compound  space group  system  theory  remark  result
ScZnGaAl  Pmmm, orthorhombic  -  HSE06  -  D(E) averaged from about 0.2 eV below to about 0.2 eV above EF 0.236 states/eV per atom; mean Fermi velocity ⟨vF⟩ 9.513 10⁵ m/s; Voigt–Reuss–Hill shear modulus 69.12 GPa; modulus of elasticity (Hill average) 163.7 GPa; polycrystalline Poisson's ratio ν (Hill average) 0.184; polycrystalline P-wave velocity 5.920 km/s
Al3Zn2Sn  P4/mmm, tetragonal  -  optB86b-vdW  -  D(E) averaged from about 0.2 eV below to about 0.2 eV above EF 0.434 states/eV per atom
HfRuRhGa  F-43m, cubic  -  HSE06  -  D(E) averaged from about 0.2 eV below to about 0.2 eV above EF 0.049 states/eV per atom; Voigt–Reuss–Hill shear modulus 118.3 GPa; modulus of elasticity (Hill average) 300.7 GPa; single-crystal elastic constant C11 373.8 GPa; single-crystal elastic constant C12 141.0 GPa; single-crystal elastic constant C44 119.6 GPa
Mg4Cu3In  P4/mmm, tetragonal  -  vdW-DF-C09  -  D(E) averaged from about 0.2 eV below to about 0.2 eV above EF 0.270 states/eV per atom
Ta2WCN2  Pm, monoclinic  -  MS-PBEl  -  D(E) averaged from about 0.2 eV below to about 0.2 eV above EF 0.142 states/eV per atom
HfNiCuIn  F-43m, cubic  -3% biaxial (001) strain at constant perpendicular cell length  r2SCAN  -  D(E) averaged from about 0.2 eV below to about 0.2 eV above EF 0.370 states/eV per atom; mean Fermi velocity ⟨vF⟩ 4.586 10⁵ m/s; strain energy 29.89 meV atom⁻¹; direction-averaged in-plane stress σip (positive for tension) -11.18 GPa
PtPdSi  P4/nmm, tetragonal  -  PBEsol  -  D(E) averaged from about 0.2 eV below to about 0.2 eV above EF 0.147 states/eV per atom; Voigt–Reuss–Hill shear modulus 52.11 GPa; modulus of elasticity (Hill average) 144.7 GPa; single-crystal elastic constant C11 258.3 GPa; single-crystal elastic constant C12 191.7 GPa; single-crystal elastic constant C13 166.0 GPa
NbRu2Zn  Fm-3m, cubic  pressurized to 10 GPa  HSE06  -  D(E) averaged from about 0.2 eV below to about 0.2 eV above EF 0.604 states/eV per atom; mean Fermi velocity ⟨vF⟩ 4.752 10⁵ m/s
Ru2Al3  I4/mmm, tetragonal  -  PBEsol  -  D(E) averaged from about 0.2 eV below to about 0.2 eV above EF 0.280 states/eV per atom
AuAl  P213, cubic  in the PdAl lattice  OFR2  -  D(E) averaged from about 0.2 eV below to about 0.2 eV above EF 0.184 states/eV per atom
ZnPbBi2  I-42d, tetragonal  in the ZnSnBi2 lattice  vdW-DF-cx  -  D(E) averaged from about 0.2 eV below to about 0.2 eV above EF 0.204 states/eV per atom
ZrMoSe3Te  P3m1  at 4 GPa  LDA  -  D(E) averaged from about 0.2 eV below to about 0.2 eV above EF 0.504 states/eV per atom
SnSiGe2  R3m, rhombohedral  +3% isotropic strain within the (0001) plane  AM05  -  D(E) averaged from about 0.2 eV below to about 0.2 eV above EF 0.065 states/eV per atom; strain energy 18.81 meV atom⁻¹; direction-averaged in-plane stress σip (positive for tension) 3.764 GPa
Zn2YSnN  P4/mmm  on the lattice of Mg2YSnN  r2SCAN  -  D(E) averaged from about 0.2 eV below to about 0.2 eV above EF 0.136 states/eV per atom; directionally averaged bare plasma frequency 3.453 eV; in-plane Drude plasma frequency 3.873 eV; Drude ħω_p (c-axis component) 2.400 eV; ρ0λ averaged over transport directions 35.95 10⁻¹⁶ Ω m²; ρλ perpendicular to the c-axis 28.60 10⁻¹⁶ Ω m²
TaNb2HfN4  Pmm2, orthorhombic  -  optB88-vdW  -  D(E) averaged from about 0.2 eV below to about 0.2 eV above EF 0.411 states/eV per atom
Mg4Pd3In  P4/mmm, tetragonal  in the Mg4Ag3In lattice  r²SCAN+D3(BJ)  -  D(E) averaged from about 0.2 eV below to about 0.2 eV above EF 0.352 states/eV per atom
TaIr5  Cmmm, orthorhombic  +0.75% isotropic strain within the (001) plane  PBEsol  -  D(E) averaged from about 0.2 eV below to about 0.2 eV above EF 0.618 states/eV per atom; strain energy 3.125 meV atom⁻¹; direction-averaged in-plane stress σip (positive for tension) 4.557 GPa
TaCu2  Immm, orthorhombic  -  PBEsol  -  D(E) averaged from about 0.2 eV below to about 0.2 eV above EF 0.383 states/eV per atom; mean Fermi velocity ⟨vF⟩ 4.697 10⁵ m/s; directionally averaged bare plasma frequency 4.934 eV; ρ0λ averaged over transport directions 13.99 10⁻¹⁶ Ω m²
Mn3Al  Fm-3m, cubic  -  OFR2  not the ground state  D(E) averaged from about 0.2 eV below to about 0.2 eV above EF 0.777 states/eV per atom; mean Fermi velocity ⟨vF⟩ 1.924 10⁵ m/s; spin polarisation in the vicinity of the Fermi level -60.92 %; max. atomic spin moment ms 1.595 μB
Ta5Sn  Cmmm  -  HISS  -  D(E) averaged from about 0.2 eV below to about 0.2 eV above EF 0.382 states/eV per atom
Cu3S2  R32  -  LDA  doubtful: the average over energy may be far from the value at the Fermi level itself, and can even change the other way  D(E) averaged from about 0.2 eV below to about 0.2 eV above EF 0.966 states/eV per atom
Y4PdZn  P4/mmm  -  OFR2  -  D(E) averaged from about 0.2 eV below to about 0.2 eV above EF 1.127 states/eV per atom
Sn3Ge2  Imm2  at 1 GPa  PBEsol  -  D(E) averaged from about 0.2 eV below to about 0.2 eV above EF 0.099 states/eV per atom
HfNbTi2N2  Pm, monoclinic  in the HfZrTi2N2 lattice  r²SCAN+SOC  -  D(E) averaged from about 0.2 eV below to about 0.2 eV above EF 0.458 states/eV per atom